First-principles data

When ScTl2InCl6 in R3 is calculated with GGA-PBEsol, the volume is 30.5 Å³/atom.